Relaxed structures from a DFT study of As on Ga's site at the As core of the perfect 60° dislocation in GaAs (F-43m)

They can include metastable forms and reference structures, such as a clean host or a free molecule. Learned potentials proposed many of the starting structures, and made any amorphous part.

Carriers that the clean core traps (288 As and 288 Ga atoms, charge +2), relaxed in r2SCAN:
576
Lattice="18.9511 -19.7375 -0.8986 22.6495 19.7375 0.508 0 0 16.0337" pbc="T T T"
As 24.824 -0.433 -0.227
As 23.015 -3.707 0.008
Ga 18.336 -2.876 -0.011
Ga 25.324 -2.871 0.013
Ga 23.185 -6.172 0.138
As 16.094 -3.749 0.079
As 20.643 -16.86 0.211
Ga 23.023 -16.024 0.206
As 23.19 -13.557 0.236
As 25.609 -10.274 0.229
Ga 20.932 -9.452 0.221
As 20.876 -6.99 0.159
As 27.96 -6.921 0.205
Ga 16.27 -6.191 0.219
As 30.338 -3.437 0.189
Ga 16.12 -16.037 0.267
As 16.277 -13.582 0.329
Ga 25.555 -12.764 0.251
Ga 18.581 -12.741 0.266
As 18.626 -10.284 0.267
Ga 27.956 -9.44 0.27
Ga 30.302 -5.994 0.272
Ga 14.072 -9.481 0.385
As 14.013 -7.058 0.387
Ga 11.644 -3.013 0.407
As 11.136 -0.64 0.38
As 11.787 -10.289 0.515
Ga 32.875 -2.742 0.494
Ga 9.476 -6.366 0.621
As 7.163 -7.049 0.727
As 9.47 -3.985 0.749
As 40.425 -0.436 0.665
As 33.502 -0.321 0.741
Ga 35.91 0.442 0.694
As 36.459 2.866 0.84
Ga 5.172 -2.853 0.879
Ga 1.195 0.442 1.048
Ga 32.141 3.968 1.011
Ga 34.446 7.043 0.963
As 5.706 -0.438 1.074
Ga 8.13 0.337 1.067
As 8.82 2.746 1.138
As 32.133 6.356 1.067
As 29.905 3.108 1.152
Ga 27.565 7.074 1.245
Ga 29.816 10.281 1.167
Ga 11.355 3.454 1.266
As 11.315 6.003 1.25
Ga 13.651 6.924 1.327
As 13.657 9.444 1.275
As 27.524 9.495 1.261
Ga 16.001 10.27 1.349
Ga 25.332 13.59 1.341
Ga 25.451 3.741 1.419
As 18.405 6.152 1.409
As 25.315 6.187 1.358
Ga 20.711 6.981 1.406
As 20.669 9.443 1.378
Ga 22.973 10.28 1.352
As 23.029 12.739 1.381
As 16.064 12.758 1.355
Ga 18.423 13.555 1.396
As 25.506 16.042 1.423
As 14.444 -0.536 1.544
As 16.252 2.836 1.463
As 23.213 2.859 1.51
Ga 18.556 3.686 1.494
As 18.622 16.021 1.459
Ga 20.995 16.863 1.466
Ga 16.677 0.39 1.667
Ga 23.624 0.419 1.735
As 21.364 -0.439 1.75
As 28.274 -0.36 1.776
As 19.516 -3.713 2.017
Ga 21.797 -2.88 1.981
As 26.605 -3.658 2.061
Ga 14.93 -2.92 2.064
Ga 28.951 -2.773 2.121
Ga 30.271 0.899 2.071
Ga 19.534 -16.023 2.221
Ga 22.042 -12.733 2.24
As 22.095 -10.267 2.228
Ga 24.427 -9.453 2.223
As 17.422 -7.01 2.225
As 24.391 -6.976 2.158
Ga 19.703 -6.17 2.154
Ga 26.719 -6.138 2.184
As 17.198 -16.884 2.26
As 19.711 -13.564 2.264
Ga 15.183 -12.73 2.346
As 29.119 -10.318 2.293
Ga 17.487 -9.459 2.275
As 31.477 -6.888 2.307
As 15.202 -10.295 2.376
Ga 12.873 -6.263 2.407
As 12.745 -3.851 2.393
Ga 10.642 -9.521 2.541
Ga 33.854 -6.125 2.454
As 34.015 -3.639 2.506
As 10.615 -7.122 2.599
Ga 36.449 -2.865 2.569
As 36.968 -0.433 2.689
Ga 39.348 0.419 2.677
Ga 6.075 -6.206 2.754
Ga 8.462 -3.088 2.793
Ga 32.573 0.727 2.788
As 6.161 -3.776 2.86
Ga 35.462 3.789 2.862
As 35.541 6.211 2.948
As 2.269 -0.413 3.047
As 33.173 3.083 2.985
As 9.046 -0.722 3.093
Ga 4.646 0.439 3.076
As 5.203 2.865 3.107
Ga 7.652 3.624 3.136
Ga 30.999 7.115 3.093
As 30.966 9.516 3.15
Ga 28.766 3.903 3.172
As 7.76 6.114 3.161
As 28.719 6.31 3.233
Ga 10.14 6.891 3.234
As 12.667 2.709 3.309
As 24.113 9.456 3.35
Ga 12.488 10.318 3.258
Ga 26.395 10.305 3.28
As 26.427 12.742 3.33
Ga 13.146 0.243 3.427
As 26.601 2.911 3.43
Ga 14.988 3.639 3.424
As 14.878 6.123 3.355
As 21.882 6.158 3.416
Ga 17.205 6.966 3.399
Ga 24.162 7.005 3.365
As 17.18 9.443 3.362
Ga 19.508 10.262 3.381
As 19.572 12.729 3.399
Ga 21.9 13.564 3.394
Ga 24.433 16.891 3.44
As 19.766 2.857 3.524
Ga 22.043 3.702 3.498
As 22.099 16.024 3.462
As 17.898 -0.442 3.718
Ga 20.162 0.41 3.714
Ga 27.047 0.494 3.728
As 24.824 -0.433 3.782
As 23.015 -3.707 4.016
Ga 18.336 -2.876 3.998
Ga 25.324 -2.871 4.021
Ga 23.185 -6.172 4.146
As 16.094 -3.749 4.088
As 20.643 -16.86 4.219
Ga 23.024 -16.024 4.214
As 23.19 -13.557 4.245
As 25.609 -10.274 4.238
Ga 20.931 -9.452 4.229
As 20.876 -6.99 4.167
As 27.959 -6.921 4.213
Ga 16.27 -6.191 4.228
As 30.338 -3.437 4.197
Ga 16.12 -16.037 4.275
As 16.277 -13.582 4.338
Ga 25.555 -12.764 4.259
Ga 18.581 -12.741 4.274
As 18.626 -10.283 4.276
Ga 27.956 -9.44 4.278
Ga 30.302 -5.994 4.28
Ga 14.072 -9.481 4.394
As 14.013 -7.058 4.396
Ga 11.644 -3.013 4.415
As 11.136 -0.641 4.388
As 11.787 -10.289 4.523
Ga 32.875 -2.743 4.503
Ga 9.477 -6.366 4.629
As 7.163 -7.049 4.736
As 40.425 -0.436 4.674
As 33.501 -0.321 4.749
Ga 35.91 0.442 4.703
As 9.47 -3.985 4.758
As 36.459 2.866 4.848
Ga 5.172 -2.853 4.887
Ga 32.141 3.968 5.019
Ga 34.446 7.043 4.972
As 5.707 -0.438 5.082
Ga 8.131 0.336 5.075
Ga 1.195 0.442 5.056
As 8.82 2.746 5.146
As 32.133 6.356 5.075
As 29.905 3.108 5.16
Ga 29.816 10.281 5.175
Ga 11.356 3.454 5.274
As 11.315 6.003 5.259
Ga 13.651 6.924 5.335
Ga 27.565 7.074 5.254
As 13.657 9.444 5.284
As 27.523 9.495 5.269
Ga 25.332 13.59 5.349
Ga 25.451 3.741 5.428
As 18.405 6.152 5.418
As 25.315 6.187 5.366
Ga 20.711 6.981 5.415
As 20.669 9.443 5.386
Ga 16.001 10.27 5.357
Ga 22.973 10.28 5.361
As 23.029 12.739 5.39
As 16.064 12.758 5.363
Ga 18.423 13.555 5.405
As 25.506 16.042 5.431
As 16.252 2.836 5.471
As 23.213 2.859 5.519
Ga 18.556 3.686 5.503
As 18.622 16.021 5.468
Ga 20.995 16.863 5.474
As 14.444 -0.536 5.553
Ga 16.676 0.39 5.675
Ga 23.624 0.419 5.743
As 21.364 -0.439 5.759
As 28.274 -0.36 5.784
As 19.516 -3.713 6.025
Ga 21.797 -2.88 5.99
As 26.605 -3.658 6.07
Ga 14.929 -2.92 6.072
Ga 28.951 -2.773 6.13
Ga 30.27 0.899 6.08
Ga 19.534 -16.023 6.23
Ga 22.041 -12.733 6.248
As 22.095 -10.267 6.236
Ga 24.427 -9.453 6.231
As 17.422 -7.01 6.233
As 24.391 -6.976 6.167
Ga 19.702 -6.17 6.163
Ga 26.719 -6.138 6.193
As 17.198 -16.884 6.269
As 19.711 -13.563 6.272
As 29.119 -10.318 6.301
Ga 17.487 -9.459 6.284
As 31.477 -6.889 6.316
Ga 15.183 -12.73 6.354
As 15.202 -10.295 6.384
Ga 12.873 -6.263 6.415
As 12.745 -3.851 6.401
Ga 10.641 -9.52 6.549
Ga 33.854 -6.125 6.462
As 34.015 -3.639 6.514
As 10.615 -7.122 6.608
Ga 36.449 -2.865 6.577
As 36.968 -0.433 6.697
Ga 39.348 0.419 6.685
Ga 6.075 -6.206 6.763
Ga 8.462 -3.089 6.801
Ga 32.572 0.727 6.797
As 6.161 -3.776 6.868
Ga 35.462 3.789 6.87
As 33.172 3.083 6.993
As 35.541 6.211 6.956
As 9.046 -0.723 7.102
As 2.27 -0.413 7.056
Ga 4.647 0.439 7.084
As 5.203 2.865 7.116
Ga 7.652 3.624 7.145
Ga 30.999 7.115 7.101
Ga 28.766 3.903 7.181
As 7.76 6.114 7.17
As 28.719 6.31 7.241
Ga 10.14 6.891 7.242
As 30.966 9.516 7.158
As 12.667 2.709 7.317
Ga 12.488 10.318 7.267
Ga 26.394 10.305 7.289
As 26.427 12.742 7.338
Ga 13.147 0.243 7.437
As 26.601 2.912 7.439
Ga 14.988 3.639 7.432
As 14.878 6.123 7.363
As 21.882 6.158 7.424
Ga 17.206 6.966 7.408
Ga 24.162 7.005 7.374
As 17.18 9.443 7.371
As 24.113 9.456 7.358
Ga 19.508 10.262 7.389
As 19.572 12.729 7.407
Ga 21.9 13.564 7.402
Ga 24.433 16.891 7.449
As 19.766 2.857 7.533
Ga 22.043 3.702 7.507
As 22.099 16.024 7.47
As 17.897 -0.442 7.726
Ga 20.161 0.41 7.723
Ga 27.047 0.494 7.737
As 24.824 -0.433 7.79
As 23.015 -3.707 8.025
Ga 18.336 -2.876 8.006
Ga 25.324 -2.871 8.03
As 16.093 -3.749 8.096
As 20.643 -16.86 8.228
Ga 23.023 -16.024 8.223
As 25.609 -10.274 8.246
Ga 20.931 -9.452 8.237
As 20.876 -6.99 8.176
As 27.96 -6.921 8.222
Ga 16.27 -6.191 8.236
Ga 23.185 -6.172 8.155
As 30.338 -3.437 8.206
Ga 16.12 -16.037 8.284
As 16.277 -13.582 8.346
As 23.19 -13.557 8.253
Ga 25.555 -12.764 8.267
Ga 18.581 -12.741 8.282
As 18.626 -10.283 8.284
Ga 27.956 -9.44 8.286
Ga 30.302 -5.994 8.289
Ga 14.072 -9.481 8.402
As 14.013 -7.058 8.403
Ga 11.643 -3.013 8.423
As 11.136 -0.64 8.396
As 11.787 -10.289 8.532
Ga 32.875 -2.743 8.511
Ga 9.476 -6.366 8.638
As 7.163 -7.049 8.744
As 40.425 -0.436 8.682
Ga 35.91 0.442 8.711
As 9.47 -3.985 8.767
As 33.502 -0.321 8.758
Ga 5.172 -2.853 8.896
As 36.459 2.866 8.857
Ga 32.141 3.968 9.027
Ga 34.446 7.043 8.98
As 5.708 -0.438 9.091
Ga 8.132 0.337 9.083
Ga 1.195 0.442 9.064
As 32.133 6.356 9.083
As 8.821 2.747 9.155
As 29.905 3.108 9.168
Ga 29.816 10.281 9.183
Ga 11.355 3.454 9.282
As 11.315 6.003 9.267
Ga 13.651 6.924 9.344
Ga 27.565 7.074 9.262
As 13.658 9.444 9.292
As 27.524 9.495 9.278
Ga 25.451 3.741 9.436
As 18.405 6.152 9.426
As 25.315 6.186 9.375
Ga 20.711 6.981 9.423
As 20.669 9.443 9.394
Ga 16.002 10.27 9.366
Ga 22.973 10.28 9.369
As 23.029 12.739 9.398
As 16.064 12.758 9.371
Ga 18.423 13.555 9.413
Ga 25.332 13.59 9.358
As 25.506 16.042 9.44
As 16.252 2.836 9.48
As 23.213 2.859 9.527
Ga 18.556 3.686 9.511
As 18.622 16.021 9.476
Ga 20.995 16.863 9.483
As 14.442 -0.535 9.564
Ga 16.675 0.389 9.683
As 21.363 -0.439 9.767
As 28.274 -0.36 9.793
Ga 23.624 0.419 9.752
As 19.516 -3.713 10.034
Ga 21.797 -2.88 9.998
As 26.605 -3.658 10.078
Ga 14.929 -2.919 10.081
Ga 28.951 -2.774 10.138
Ga 30.27 0.899 10.088
Ga 19.534 -16.023 10.238
As 22.095 -10.267 10.245
Ga 24.427 -9.453 10.24
As 17.422 -7.01 10.242
As 24.391 -6.976 10.175
Ga 19.703 -6.169 10.171
Ga 26.719 -6.138 10.201
As 17.198 -16.884 10.277
As 19.711 -13.564 10.281
Ga 22.042 -12.733 10.257
As 29.119 -10.318 10.31
Ga 17.487 -9.458 10.292
As 31.477 -6.888 10.324
Ga 15.183 -12.73 10.363
As 15.202 -10.294 10.393
Ga 12.873 -6.264 10.424
As 12.745 -3.852 10.408
Ga 33.854 -6.125 10.471
As 34.015 -3.639 10.523
Ga 10.642 -9.52 10.558
As 10.615 -7.122 10.617
Ga 36.449 -2.865 10.586
As 36.969 -0.433 10.705
Ga 39.348 0.419 10.694
Ga 6.075 -6.206 10.771
Ga 8.462 -3.086 10.811
Ga 32.572 0.727 10.806
As 6.161 -3.775 10.877
Ga 35.462 3.789 10.879
As 33.172 3.083 11.002
As 35.541 6.211 10.965
As 9.047 -0.721 11.111
As 2.27 -0.413 11.064
Ga 4.647 0.439 11.092
As 5.203 2.865 11.124
Ga 30.999 7.115 11.11
Ga 7.652 3.624 11.153
Ga 28.766 3.903 11.189
As 7.76 6.114 11.178
As 28.719 6.31 11.25
As 30.966 9.516 11.166
As 12.667 2.71 11.326
Ga 10.139 6.891 11.25
Ga 12.488 10.318 11.275
Ga 26.395 10.305 11.297
As 26.427 12.742 11.347
Ga 13.147 0.245 11.449
As 26.601 2.911 11.447
Ga 14.988 3.639 11.441
As 14.878 6.123 11.372
As 21.882 6.158 11.433
Ga 17.205 6.966 11.416
Ga 24.162 7.005 11.382
As 17.18 9.443 11.379
As 24.113 9.456 11.367
Ga 19.508 10.262 11.398
As 19.572 12.729 11.416
Ga 21.9 13.564 11.411
As 19.766 2.857 11.541
Ga 22.043 3.702 11.515
As 22.099 16.024 11.479
Ga 24.433 16.891 11.457
As 17.897 -0.442 11.734
Ga 20.161 0.41 11.731
Ga 27.047 0.494 11.745
As 24.824 -0.433 11.798
As 23.015 -3.707 12.033
Ga 18.336 -2.876 12.015
Ga 25.324 -2.871 12.038
As 16.094 -3.749 12.104
As 20.643 -16.86 12.236
Ga 23.023 -16.024 12.231
Ga 20.932 -9.452 12.246
As 20.876 -6.99 12.184
As 27.96 -6.921 12.23
Ga 16.27 -6.191 12.245
Ga 23.185 -6.172 12.163
As 30.338 -3.437 12.214
Ga 16.12 -16.037 12.292
As 23.19 -13.557 12.261
Ga 25.555 -12.764 12.276
Ga 18.581 -12.741 12.291
As 18.626 -10.284 12.292
As 25.609 -10.274 12.255
Ga 27.956 -9.44 12.295
Ga 30.302 -5.994 12.297
As 16.277 -13.582 12.354
Ga 14.072 -9.48 12.41
As 14.012 -7.057 12.412
Ga 11.644 -3.015 12.431
As 11.138 -0.644 12.407
As 11.787 -10.289 12.54
Ga 32.876 -2.742 12.52
Ga 9.476 -6.366 12.646
As 40.425 -0.436 12.69
Ga 35.91 0.442 12.72
As 7.163 -7.049 12.752
As 9.469 -3.985 12.775
As 33.502 -0.321 12.766
Ga 5.172 -2.853 12.904
As 36.459 2.866 12.865
Ga 32.141 3.968 13.036
Ga 34.446 7.043 12.988
As 5.707 -0.437 13.099
Ga 8.131 0.337 13.092
Ga 1.195 0.442 13.073
As 32.133 6.356 13.092
As 8.82 2.747 13.164
As 29.905 3.107 13.177
Ga 29.816 10.281 13.192
Ga 11.355 3.455 13.291
As 11.315 6.004 13.276
Ga 27.565 7.074 13.271
As 13.657 9.444 13.3
As 27.524 9.495 13.286
Ga 25.451 3.741 13.445
As 18.405 6.152 13.435
As 25.315 6.186 13.383
Ga 13.651 6.924 13.352
Ga 20.711 6.981 13.431
As 20.669 9.443 13.403
Ga 16.002 10.27 13.374
Ga 22.973 10.28 13.378
As 23.029 12.739 13.407
As 16.064 12.758 13.38
Ga 18.423 13.555 13.422
Ga 25.332 13.59 13.366
As 25.506 16.043 13.448
As 16.252 2.836 13.488
As 23.213 2.859 13.535
Ga 18.556 3.686 13.52
As 18.622 16.021 13.485
Ga 20.995 16.863 13.491
As 14.444 -0.536 13.572
Ga 16.677 0.39 13.692
As 21.364 -0.439 13.775
As 28.274 -0.36 13.801
Ga 23.624 0.419 13.76
As 19.516 -3.713 14.042
Ga 21.797 -2.88 14.007
As 26.605 -3.658 14.087
Ga 14.929 -2.92 14.089
Ga 28.951 -2.774 14.146
Ga 30.271 0.898 14.097
Ga 19.534 -16.023 14.246
Ga 24.427 -9.453 14.248
As 17.422 -7.01 14.25
As 24.391 -6.976 14.184
Ga 19.703 -6.17 14.179
Ga 26.719 -6.138 14.21
As 17.198 -16.884 14.285
As 19.711 -13.564 14.289
Ga 22.042 -12.733 14.265
As 22.095 -10.267 14.253
As 29.119 -10.318 14.318
Ga 17.487 -9.459 14.3
As 31.477 -6.888 14.332
Ga 15.183 -12.73 14.371
As 15.202 -10.294 14.401
Ga 12.873 -6.263 14.433
As 12.745 -3.85 14.418
Ga 33.854 -6.125 14.479
As 34.015 -3.639 14.531
Ga 10.641 -9.52 14.566
As 10.615 -7.122 14.625
Ga 36.449 -2.865 14.594
As 36.969 -0.432 14.714
Ga 39.348 0.419 14.702
Ga 6.075 -6.206 14.779
Ga 8.462 -3.087 14.819
Ga 32.573 0.727 14.814
As 6.161 -3.775 14.885
Ga 35.462 3.789 14.887
As 33.173 3.083 15.01
As 35.542 6.211 14.973
As 9.045 -0.721 15.12
As 2.269 -0.413 15.072
Ga 4.647 0.439 15.101
As 5.203 2.865 15.132
Ga 30.999 7.115 15.118
Ga 7.652 3.624 15.162
Ga 28.766 3.903 15.198
As 7.76 6.114 15.187
As 30.966 9.516 15.175
As 12.667 2.71 15.334
As 28.72 6.31 15.258
Ga 10.139 6.891 15.259
Ga 12.488 10.318 15.283
Ga 26.395 10.305 15.306
Ga 14.988 3.639 15.449
As 14.878 6.123 15.38
As 21.882 6.158 15.441
Ga 17.206 6.966 15.425
Ga 24.162 7.005 15.39
As 17.18 9.443 15.388
As 24.113 9.456 15.375
Ga 19.508 10.262 15.406
As 19.572 12.729 15.424
As 26.427 12.742 15.355
Ga 21.9 13.564 15.419
Ga 13.147 0.244 15.455
As 19.766 2.857 15.55
As 26.601 2.911 15.455
Ga 22.043 3.702 15.523
As 22.099 16.024 15.487
Ga 24.433 16.891 15.466
As 17.898 -0.442 15.743
Ga 20.162 0.411 15.739
Ga 27.047 0.494 15.754
